Q: What does binary-encounter-Bethe (BEB) theory on G0W0 levels//ωB97X-D3(BJ) give for gaseous HfI (name: hafnium monoiodide) (remark: not checked against measurements)?
A: The electron collisional ionisation rate coefficient in a Maxwellian plasma with kT_e = 2 eV is 2.1e-15 m³/s, the electron collisional ionisation rate coefficient in a Maxwellian plasma with kT_e = 3 eV is 1e-14 m³/s, the electron collisional ionisation rate coefficient in a Maxwellian plasma with kT_e = 5 eV is 4.1e-14 m³/s and the electron collisional ionisation rate coefficient in a Maxwellian plasma with kT_e = 10 eV is 1.4e-13 m³/s.

Q: What does RPBE//r2SCAN+rVV10 give for the reaction PH3(g) + CH3* → PH2* + CH4(g) (exchange with a surface group; the molecule's H atom bonds to the surface group's C atom, and the rest of the molecule stays on the surface) at a surface Ga atom on otherwise clean A-face GaAs(111) in the 2×2 reconstruction (a neighbouring As bears H, 1.66 nm² cell) (remark: not checked against measurements)?
A: The adsorption energy before reaction (negative if bound) is -0.11 eV, the net reaction energy including product desorption, from separated reactants to separated products is -0.72 eV, the energy of reaction from isolated reactants to adsorbed products, before any product desorbs is -0.62 eV and the product desorption energy is -0.10 eV.

Q: What does r2SCAN on HSE06 geometries give for the tungsten-lanthanum pair (W_Hf–La_Hf) in monoclinic hafnium dioxide (P21/c) (charge -1, spin 1, about C1 symmetry, nucleus: Hf with 7 O at 1.98 to 2.35 Å, 3.46 Å from the atom with the most spin) (remark: hardly checked against measurements for such a metal; the isotropic part lacks core polarization)?
A: The Hf-177 isotropic HFCC is 4.42 MHz and the ¹⁷⁷Hf dipolar HFC A_dip (A∥ = A_iso + 2A_dip) is 0.41 MHz.

Q: What does PBEsol on r2SCAN geometries give for Zn on Ru's site in amorphous Ru37Ta37N26 (mean over sites) (remark: not checked against measurements; a learned potential made the glass; only 2 sites gave a value)?
A: The substitution energy with bulk Zn and bulk Ru as reference states is 0.24 eV.

Q: What does RPBE give for diffusion of the pair of substitutional Cl and a vacancy on Ti sites along the (011) twin boundary in C54 TiSi2 (with a the shortest axis and c the longest) (remark: not checked against measurements; the defect's lowest form includes an antisite, and might come apart)?
A: The migration energy along [01-1] is 2.91 eV.

Task: estimate the RPBE result for a single Zn adatom at a close-packed step of fcc Co(100) (remark: the same calculation in r2SCAN+rVV10 missed its lab check on metal adatoms).
Answer: Ead at the lower side of the step edge (isolated-atom reference, negative = stable) -1.397 eV

Task: estimate the r2SCAN+rVV10 result for the reaction B-N-H* + AlCl3 → B-N-AlCl2* + HCl (next cycle's ligand exchange; following N-H* + BCl3 → N-BCl2* + HCl and then N-BCl2* + NH3 → N-BCl(NH2)* + HCl and then N-BCl(NH2)* + NH3 → N-B(NH2)2* + HCl; the grafted B is bonded to one NH of the surface) on β-Si3N4(0001) (NH2: 6.0/nm², NH: 6.0/nm²) (1.50 nm² cell).
Answer: vacuum-aligned highest occupied eigenvalue of the initial slab -4.30 eV, lowest unoccupied orbital energy of the unreacted slab on the vacuum scale -0.56 eV and change in outward electric dipole moment per cell on forming the activated complex from the unreacted surface -2.13 e Å

Task: estimate the RPBE//r2SCAN+rVV10 result for the etch step *OH + *OH → *O + H2O(g) (H2O forming from OH and a neighbouring OH; once the site has reacted with 2 HBr) on unpassivated RuO2(110) surface (1.18 nm² cell) (remark: not checked against measurements; a better way to the gas may need less; its electronic state is in doubt; r2SCAN+rVV10's magnetism here may be an artefact).
Answer: E_des of the gaseous product 1.10 eV